Relaxed structures from a DFT study of Ti on Al's site at the threading screw (c-type) dislocation in AlN (P63mc)

They can include metastable forms and reference structures, such as a clean host or a free molecule. Learned potentials proposed many of the starting structures, and made any amorphous part.

The defect in the dipole's cell (Al335N336Ti, net moment 1 μB), relaxed in r2SCAN:
672
Lattice="17.0646 -18.8737 2.4891 20.2065 18.8737 -2.4891 0 0 9.9566" pbc="T T T"
N 26.643 11.683 -1.415
N 17.377 11.672 -1.332
N 15.846 14.325 -1.325
N 20.458 11.692 -1.204
N 23.552 11.693 -1.233
N 18.907 14.406 -1.096
Al 14.231 9.887 -1.027
N 22.004 14.403 -1.045
Al 26.67 9.881 -0.871
Al 15.803 7.222 -0.827
Al 17.352 9.883 -0.767
Al 15.797 12.54 -0.826
N 20.445 17.109 -0.786
Al 25.118 7.188 -0.746
Al 20.454 9.887 -0.654
Al 23.561 9.887 -0.689
Al 25.117 12.578 -0.672
Al 17.351 4.504 -0.559
Al 18.903 7.19 -0.649
Al 22.011 7.188 -0.622
Al 18.897 12.584 -0.622
Al 22.006 12.584 -0.571
Al 20.458 4.495 -0.469
Al 23.577 4.489 -0.524
Al 17.334 15.271 -0.508
Al 20.448 15.277 -0.383
Al 18.908 1.808 -0.235
Al 22.022 1.804 -0.228
N 34.373 1.814 -0.231
N 4.912 4.506 -0.106
N 31.209 1.864 0.035
Al 1.798 0.884 0.097
Al 4.895 0.883 0.094
N 7.979 4.613 0.096
Al 14.12 -0.921 0.198
Al 35.957 0.882 0.152
N 9.334 2.073 0.173
N 32.839 4.524 0.229
Al 26.554 -0.937 0.274
Al 7.938 0.928 0.252
Al 32.775 0.91 0.289
N 9.598 7.204 0.399
Al 15.77 -3.578 0.493
Al 25.075 -3.602 0.512
Al 6.452 3.595 0.482
N 11.154 9.887 0.538
N 11.066 -4.498 0.602
N 11.16 4.502 0.586
N 29.781 -4.509 0.656
Al 29.656 -1.529 0.736
Al 11.065 1.5 0.671
N 29.719 4.505 0.692
Al 12.667 -3.525 0.825
Al 7.978 6.347 0.806
N 12.711 7.203 0.756
Al 26.594 -6.357 0.884
Al 28.06 -3.796 0.926
Al 31.32 3.536 0.919
Al 9.448 3.771 0.881
N 28.19 7.192 0.884
N 14.259 9.901 0.875
N 12.875 1.961 1.037
N 26.633 9.877 1.029
N 7.976 -4.485 1.059
N 31.477 -1.953 1.131
N 26.626 4.484 1.125
N 14.284 4.553 1.094
N 15.819 7.211 1.074
N 17.361 9.903 1.132
N 15.803 12.609 1.069
Al 11.132 -6.282 1.182
N 9.56 -1.736 1.225
Al 11.119 6.303 1.164
N 25.086 7.186 1.151
N 20.451 9.895 1.247
N 23.543 9.895 1.211
N 25.09 12.596 1.23
Al 9.573 -8.987 1.323
Al 29.737 -6.303 1.261
N 4.899 -4.476 1.35
N 28.203 1.74 1.261
N 17.349 4.474 1.341
Al 29.783 6.285 1.288
N 18.904 7.184 1.251
N 21.998 7.183 1.28
Al 12.674 8.997 1.314
N 18.903 12.61 1.277
N 21.996 12.602 1.329
N 20.447 4.472 1.433
N 23.547 4.473 1.38
N 17.34 15.317 1.381
Al 9.564 -3.617 1.514
N 6.426 -1.774 1.531
Al 28.222 8.983 1.47
Al 14.22 11.692 1.468
N 20.444 15.304 1.515
Al 8.015 -6.299 1.554
Al 31.327 -3.687 1.619
N 15.773 1.748 1.577
N 25.073 1.771 1.561
Al 28.215 3.614 1.572
Al 12.706 3.681 1.556
Al 14.238 6.344 1.572
Al 26.665 6.295 1.639
Al 15.787 9.008 1.618
N 3.346 -1.769 1.674
N 34.395 -1.746 1.65
N 18.884 1.768 1.666
N 21.99 1.768 1.674
Al 25.106 8.982 1.719
Al 17.334 11.695 1.747
Al 26.651 11.652 1.668
Al 15.743 14.407 1.735
Al 17.337 6.297 1.81
Al 18.893 8.991 1.798
Al 22.001 8.988 1.834
Al 23.552 11.683 1.844
Al 6.466 -3.609 1.919
Al 15.776 3.607 1.912
Al 20.447 6.292 1.91
Al 23.556 6.291 1.86
Al 20.443 11.688 1.872
N 17.304 -0.93 1.989
N 20.423 -0.925 1.977
N 23.517 -0.934 2.007
N 1.792 0.925 1.997
N 4.898 0.93 2
N 35.943 0.93 2.047
Al 25.112 3.605 1.958
Al 18.873 14.388 1.979
Al 21.995 14.379 2.032
Al 3.354 -3.6 2.08
N 14.097 -0.976 2.118
N 26.529 -0.943 2.134
N 7.944 0.942 2.117
Al 18.888 3.6 2.072
Al 22 3.598 2.086
Al 7.878 -0.885 2.227
Al 10.667 -0.714 2.205
Al 29.354 0.748 2.214
Al 14.14 0.947 2.185
N 32.743 0.964 2.212
N 18.866 -14.376 2.337
N 18.872 -3.611 2.257
N 21.983 -3.615 2.273
Al 32.762 -0.958 2.294
Al 4.889 -0.911 2.34
Al 17.32 0.91 2.333
Al 26.535 0.884 2.252
Al 20.429 17.07 2.284
N 15.745 -14.371 2.434
N 20.429 -6.296 2.437
N 15.753 -3.617 2.389
N 25.089 -3.627 2.419
N 29.499 -0.984 2.445
Al 1.793 -0.909 2.384
Al 35.946 -0.911 2.392
Al 20.434 0.909 2.364
Al 23.531 0.907 2.35
N 10.975 1.002 2.434
N 6.471 3.621 2.388
N 17.315 -11.686 2.519
N 20.425 -11.68 2.486
N 18.873 -8.989 2.52
N 17.319 -6.298 2.492
N 23.542 -6.307 2.531
N 23.521 -11.65 2.604
N 15.768 -8.997 2.635
N 21.979 -8.981 2.552
N 14.204 -11.669 2.7
N 25.097 -9.001 2.731
N 14.209 -6.336 2.693
N 12.637 -3.679 2.73
Al 15.743 -1.767 2.727
Al 18.869 -1.781 2.662
Al 21.971 -1.785 2.677
Al 3.348 1.781 2.68
N 9.553 3.698 2.741
N 8.024 6.327 2.706
N 26.64 -6.334 2.784
N 28.157 -3.707 2.783
Al 25.036 -1.792 2.799
Al 6.432 1.786 2.777
Al 34.386 1.763 2.804
N 31.288 3.671 2.826
Al 17.316 -15.295 2.884
Al 20.419 -15.296 2.859
N 12.643 -8.987 2.89
Al 20.427 -4.479 2.91
Al 18.875 -12.598 3.037
N 11.079 -11.672 3.003
Al 17.328 -4.478 2.966
Al 23.525 -4.489 2.993
Al 28.037 -1.858 3.028
Al 9.492 1.852 3.047
Al 4.905 4.485 2.97
Al 14.212 -15.294 3.058
Al 15.774 -12.594 3.142
Al 21.969 -12.589 3.081
Al 17.333 -9.897 3.147
Al 20.425 -9.889 3.108
Al 18.88 -7.184 3.07
Al 21.973 -7.18 3.096
N 11.084 -6.299 3.083
N 11.16 6.279 3.065
Al 23.512 -9.874 3.222
N 9.534 -8.987 3.222
Al 15.791 -7.202 3.195
N 29.771 -6.284 3.161
Al 14.243 -4.535 3.177
Al 7.976 4.523 3.227
N 29.738 6.3 3.19
N 12.712 8.976 3.214
Al 14.232 -9.885 3.33
Al 25.065 -7.204 3.275
Al 26.59 -4.531 3.279
Al 12.726 -1.955 3.315
Al 32.893 4.536 3.266
Al 12.674 -12.576 3.389
N 9.421 -3.723 3.384
Al 31.39 1.946 3.411
N 28.192 8.99 3.37
N 14.265 11.682 3.365
Al 26.632 -9.88 3.471
Al 12.679 -7.198 3.48
N 7.955 -6.328 3.455
N 31.278 -3.535 3.501
N 12.674 3.526 3.454
N 28.091 3.699 3.45
N 14.253 6.275 3.466
N 26.615 6.321 3.541
Al 9.566 7.194 3.47
N 15.81 8.981 3.516
Al 11.124 -9.891 3.628
Al 28.182 -7.192 3.578
N 25.083 8.992 3.62
Al 11.126 9.892 3.619
N 17.362 11.69 3.642
N 26.634 11.671 3.569
N 15.823 14.41 3.62
Al 11.1 -4.51 3.668
Al 11.076 4.498 3.683
N 17.351 6.27 3.709
N 18.905 8.979 3.698
N 21.998 8.983 3.736
N 23.547 11.698 3.745
Al 9.566 -7.206 3.84
Al 29.691 -4.502 3.752
N 6.425 -3.576 3.829
N 10.961 -1.372 3.8
N 15.791 3.564 3.803
Al 29.754 4.51 3.756
N 20.448 6.273 3.81
N 23.539 6.275 3.762
Al 12.665 7.193 3.846
N 20.454 11.693 3.774
N 29.637 1.3 3.873
N 25.081 3.569 3.869
N 18.906 14.402 3.882
N 22.006 14.405 3.933
N 3.335 -3.572 3.98
N 18.891 3.572 3.97
N 21.989 3.57 3.986
Al 28.218 7.202 3.954
Al 14.228 9.89 3.953
N 7.899 -0.868 4.073
N 14.133 0.867 4.1
N 26.561 0.854 4.105
Al 14.203 4.49 4.147
Al 26.662 9.876 4.111
Al 15.784 12.592 4.125
Al 7.965 -4.593 4.175
Al 9.284 -2.054 4.208
Ti 30.781 -1.629 4.244
N 4.875 -0.877 4.24
N 32.738 -0.873 4.213
N 17.316 0.877 4.226
Al 26.623 4.577 4.236
Al 15.779 7.194 4.15
Al 25.096 7.212 4.234
Al 17.339 9.889 4.205
N 20.466 17.107 4.186
N 1.784 -0.879 4.282
N 35.936 -0.876 4.284
N 20.433 0.879 4.263
N 23.528 0.872 4.251
Al 12.471 1.769 4.258
Al 27.954 2.022 4.256
Al 18.888 7.189 4.326
Al 20.446 9.888 4.324
Al 23.553 9.895 4.29
Al 25.115 12.582 4.306
Al 4.896 -4.503 4.428
Al 17.319 4.494 4.416
Al 21.998 7.192 4.357
Al 18.894 12.583 4.355
Al 22.004 12.586 4.407
Al 20.439 4.496 4.509
Al 23.548 4.497 4.458
Al 17.343 15.274 4.467
N 15.811 -1.823 4.622
N 18.901 -1.81 4.561
N 22.018 -1.811 4.579
N 3.374 1.808 4.58
Al 15.715 1.804 4.597
Al 20.454 15.276 4.591
Al 6.427 -1.809 4.668
N 25.167 -1.814 4.702
Al 34.328 -1.795 4.678
N 6.513 1.808 4.678
Al 18.87 1.806 4.736
Al 25.081 1.799 4.692
N 34.434 1.824 4.701
N 17.31 -15.262 4.783
N 20.424 -15.263 4.76
N 20.447 -4.498 4.811
Al 3.339 -1.808 4.758
Al 21.987 1.804 4.756
N 18.876 -12.579 4.937
N 17.335 -4.505 4.865
N 23.571 -4.503 4.897
N 28.386 -1.852 4.897
N 9.694 1.856 4.904
N 4.936 4.497 4.872
N 14.192 -15.259 4.953
N 15.76 -12.575 5.042
N 21.985 -12.571 4.982
N 17.329 -9.896 5.047
N 20.436 -9.884 5.009
N 18.886 -7.194 4.971
N 21.997 -7.188 4.997
N 23.543 -9.876 5.121
N 15.79 -7.225 5.094
N 14.269 -4.612 5.073
N 12.915 -2.071 5.147
Al 17.354 -0.882 5.061
Al 20.453 -0.885 5.055
Al 23.574 -0.884 5.095
Al 1.814 0.884 5.074
Al 4.93 0.88 5.082
Al 35.986 0.883 5.117
N 8.056 4.514 5.117
Al 17.305 -17.092 5.189
N 14.211 -9.875 5.229
N 25.113 -7.202 5.172
N 26.696 -4.512 5.172
Al 14.311 -0.926 5.224
Al 26.786 -0.926 5.203
Al 8.124 0.922 5.181
N 32.91 4.619 5.162
N 12.652 -12.537 5.28
Al 18.894 -3.578 5.336
Al 32.942 0.913 5.323
N 31.547 2.076 5.252
Al 18.871 -14.396 5.414
N 26.67 -9.887 5.37
N 12.65 -7.202 5.382
Al 21.999 -3.581 5.35
N 9.611 7.192 5.368
Al 15.77 -14.396 5.512
N 11.092 -9.885 5.529
N 28.24 -7.199 5.476
Al 20.437 -6.277 5.516
Al 15.796 -3.594 5.455
Al 25.108 -3.584 5.511
Al 6.476 3.579 5.476
N 11.158 9.881 5.518
Al 17.332 -11.697 5.596
Al 20.426 -11.688 5.564
Al 18.884 -8.986 5.598
Al 21.977 -8.977 5.633
Al 17.343 -6.285 5.566
Al 23.54 -6.281 5.614
N 11.089 -4.499 5.567
Al 11.185 -1.497 5.65
N 11.18 4.499 5.577
Al 23.513 -11.671 5.692
Al 15.798 -9 5.715
N 9.538 -7.198 5.741
N 29.818 -4.491 5.651
N 29.733 4.505 5.658
N 12.707 7.189 5.742
Al 14.236 -11.672 5.772
Al 25.083 -8.988 5.81
Al 14.27 -6.345 5.786
Al 29.827 1.505 5.752
Al 9.58 3.528 5.802
Al 8.018 6.293 5.777
Al 26.645 -6.292 5.855
Al 12.801 -3.768 5.859
Al 28.221 -3.523 5.857
N 28.188 7.209 5.855
N 14.262 9.882 5.852
Al 12.68 -8.992 5.968
N 9.374 -1.958 6.019
Al 31.447 3.777 5.954
N 14.272 4.486 6.03
N 15.813 7.188 6.046
N 26.644 9.901 6.011
N 15.844 12.548 6.026
Al 11.126 -11.677 6.088
Al 11.13 -6.299 6.147
N 7.965 -4.549 6.079
N 28.018 1.954 6.072
N 26.613 4.549 6.141
N 25.082 7.209 6.135
N 17.37 9.877 6.105
N 12.688 1.739 6.196
Al 11.116 6.283 6.154
N 18.907 7.177 6.228
N 20.456 9.891 6.225
N 23.545 9.903 6.19
N 25.103 12.607 6.205
Al 9.574 -8.99 6.299
Al 29.743 -6.273 6.253
N 4.898 -4.47 6.328
N 17.35 4.475 6.319
Al 29.779 6.305 6.256
N 22 7.182 6.258
Al 12.676 8.986 6.291
N 18.916 12.597 6.257
N 22.006 12.604 6.307
N 31.365 -1.65 6.382
N 20.452 4.47 6.41
N 23.55 4.47 6.358
Al 28.229 8.997 6.449
Al 14.239 11.67 6.435
N 17.38 15.302 6.376
Al 9.543 -3.677 6.539
N 15.822 1.775 6.501
Al 12.684 3.619 6.486
Al 14.233 6.3 6.526
N 20.468 15.304 6.491
Al 8.01 -6.339 6.556
Al 31.316 -3.549 6.553
N 34.457 -1.765 6.581
N 6.476 -1.746 6.564
N 25.12 1.741 6.59
N 18.903 1.77 6.638
Al 28.189 3.677 6.607
Al 26.66 6.338 6.639
Al 15.789 8.988 6.59
Al 26.675 11.687 6.646
N 3.364 -1.766 6.659
N 22.009 1.764 6.658
Al 25.11 9.002 6.702
Al 17.359 11.657 6.723
Al 15.841 14.288 6.728
Al 17.339 6.295 6.788
Al 23.56 6.292 6.838
Al 18.901 8.98 6.776
Al 22.007 8.988 6.813
Al 23.565 11.69 6.822
Al 6.472 -3.604 6.898
Al 15.782 3.61 6.889
Al 25.12 3.6 6.938
Al 20.451 6.289 6.888
Al 20.456 11.683 6.851
N 17.352 -0.929 6.966
N 20.457 -0.925 6.955
N 23.581 -0.935 6.988
N 1.818 0.926 6.975
N 4.941 0.931 6.978
N 35.985 0.935 7.023
Al 18.894 3.601 7.046
Al 18.91 14.374 6.961
Al 22.016 14.379 7.01
N 17.322 -17.062 7.088
Al 3.359 -3.598 7.061
N 26.801 -0.991 7.119
N 14.306 -0.939 7.089
N 8.149 0.977 7.102
Al 22.007 3.596 7.067
N 18.89 -3.611 7.237
N 22.004 -3.616 7.249
Al 8.109 -0.945 7.17
Al 11.576 0.723 7.177
Al 14.367 0.888 7.197
Al 26.743 0.932 7.205
N 32.935 0.954 7.192
N 18.879 -14.377 7.315
Al 4.928 -0.909 7.322
Al 32.998 -0.882 7.288
Al 17.359 0.912 7.307
Al 20.454 0.909 7.343
Al 23.569 0.905 7.336
Al 20.473 17.067 7.269
N 15.766 -14.364 7.412
N 20.439 -6.298 7.416
N 15.778 -3.619 7.361
N 25.123 -3.626 7.404
N 11.278 -0.994 7.408
Al 1.814 -0.908 7.361
Al 35.992 -0.908 7.363
Al 30.278 -0.625 7.356
N 6.492 3.617 7.372
N 17.326 -11.683 7.496
N 20.436 -11.684 7.465
N 18.881 -8.99 7.498
N 21.99 -8.989 7.531
N 17.33 -6.3 7.467
N 23.553 -6.304 7.513
N 23.546 -11.679 7.588
N 15.777 -8.988 7.614
Al 18.9 -1.781 7.643
N 29.884 1.078 7.561
N 14.226 -11.639 7.672
N 25.105 -9.006 7.707
N 14.226 -6.322 7.686
N 26.663 -6.342 7.744
N 12.696 -3.693 7.718
Al 15.817 -1.784 7.747
Al 22.008 -1.785 7.651
Al 25.139 -1.776 7.731
Al 3.374 1.781 7.654
Al 6.503 1.767 7.712
N 9.609 3.68 7.708
N 8.036 6.334 7.669
Al 20.434 -15.297 7.837
N 28.241 -3.681 7.761
Al 34.458 1.793 7.824
N 31.348 3.72 7.815
Al 17.33 -15.294 7.862
N 12.648 -8.978 7.868
Al 17.344 -4.483 7.941
Al 20.442 -4.48 7.888
Al 14.232 -15.278 8.019
Al 18.883 -12.598 8.015
N 11.09 -11.66 7.991
Al 18.888 -7.185 8.049
N 11.089 -6.274 8.048
Al 23.544 -4.483 7.976
Al 12.757 -1.847 8.021
Al 4.916 4.476 7.951
Al 15.785 -12.585 8.116
Al 21.981 -12.598 8.062
Al 17.339 -9.894 8.127
Al 20.432 -9.891 8.087
Al 21.983 -7.183 8.074
Al 31.415 1.889 8.136
N 11.164 6.298 8.056
Al 23.526 -9.891 8.197
N 9.539 -8.967 8.2
Al 15.803 -7.196 8.182
Al 25.079 -7.206 8.243
N 29.784 -6.304 8.153
Al 14.272 -4.519 8.204
Al 26.633 -4.539 8.208
Al 8.003 4.535 8.156
N 29.741 6.289 8.156
N 12.714 8.983 8.191
Al 14.242 -9.866 8.31
Al 28.16 -1.959 8.342
Al 9.52 1.957 8.296
Al 32.927 4.537 8.295
N 28.196 8.982 8.349
N 14.269 11.673 8.336
Al 12.713 -12.522 8.374
Al 26.636 -9.892 8.446
N 31.446 -3.71 8.437
N 9.575 -3.521 8.437
N 12.826 3.724 8.356
N 14.293 6.329 8.427
Al 12.683 -7.186 8.453
N 7.996 -6.27 8.451
N 28.225 3.534 8.503
N 26.65 6.275 8.535
Al 9.567 7.194 8.453
N 15.822 8.995 8.492
Al 11.126 -9.875 8.609
Al 28.189 -7.199 8.559
Al 11.147 4.51 8.643
N 25.096 8.981 8.6
Al 11.122 9.88 8.596
Al 11.173 -4.493 8.665
Al 29.78 -4.513 8.711
N 17.365 6.278 8.691
N 23.552 6.268 8.738
N 18.915 8.975 8.678
N 22.005 8.98 8.714
Al 9.584 -7.185 8.831
N 6.457 -3.561 8.789
N 11.285 1.376 8.776
N 15.823 3.577 8.799
N 25.11 3.559 8.83
Al 29.818 4.506 8.755
N 20.459 6.271 8.789
Al 12.681 7.205 8.812
N 29.897 -1.351 8.883
N 18.913 3.573 8.946
Al 28.233 7.192 8.943
N 3.358 -3.571 8.96
N 14.347 0.87 9.045
N 22.009 3.57 8.965
Al 8.046 -4.485 9.133
N 8.116 -0.865 9.085
N 32.973 -0.859 9.143
N 26.762 0.853 9.116
Al 14.283 4.594 9.146
Al 9.778 -1.766 9.245
N 4.934 -0.875 9.215
N 17.372 0.878 9.207
N 20.462 0.879 9.242
N 23.578 0.873 9.229
Al 12.962 2.056 9.181
Al 26.694 4.486 9.197
Al 31.587 -2.044 9.27
N 1.817 -0.879 9.26
N 35.999 -0.874 9.263
Al 28.444 1.754 9.254
Al 4.929 -4.491 9.403
N 18.869 -1.808 9.544
N 21.979 -1.815 9.549
Al 6.534 -1.801 9.583
N 15.732 -1.807 9.649
N 25.06 -1.833 9.623
N 3.348 1.811 9.553
N 6.438 1.824 9.608
Al 15.82 1.81 9.637
Al 25.18 1.796 9.614
N 20.436 -15.263 9.736
Al 3.38 -1.805 9.729
Al 34.45 -1.805 9.71
N 17.324 -15.259 9.763
N 17.309 -4.497 9.844
N 20.428 -4.499 9.789
N 14.214 -15.246 9.925
N 18.878 -12.576 9.915
N 18.873 -7.19 9.95
N 23.538 -4.513 9.875
N 12.549 -1.854 9.879
N 15.766 -12.566 10.018
N 21.988 -12.579 9.962
N 17.322 -9.885 10.026
N 20.431 -9.885 9.987
N 21.983 -7.193 9.973
Al 17.315 -0.879 10.05
Al 20.428 -0.885 10.033
N 23.534 -9.886 10.095
N 15.765 -7.194 10.079
N 25.082 -7.238 10.142
N 26.596 -4.634 10.102
N 14.189 -4.513 10.095
Al 23.521 -0.887 10.058
Al 17.332 -17.09 10.17
N 14.209 -9.867 10.209
N 27.932 -2.105 10.171
N 12.668 -12.537 10.273
N 26.665 -9.892 10.348
Al 18.876 -3.577 10.314
Al 21.978 -3.581 10.328
Al 18.881 -14.394 10.393
N 12.636 -7.192 10.352
Al 15.784 -14.384 10.488
Al 20.428 -11.69 10.542
N 11.091 -9.881 10.507
N 28.22 -7.212 10.462
Al 17.331 -6.276 10.549
Al 20.427 -6.277 10.493
Al 17.334 -11.689 10.575
Al 18.88 -8.983 10.576
Al 21.973 -8.98 10.608
Al 23.525 -6.291 10.586
Al 23.516 -11.678 10.661
Al 15.788 -8.982 10.695
N 9.54 -7.19 10.728
Al 14.245 -11.664 10.759
Al 25.068 -9.008 10.787
Al 14.229 -6.291 10.758
Al 12.677 -8.981 10.946
Al 11.128 -11.677 11.061
N 17.3 -17.063 12.071
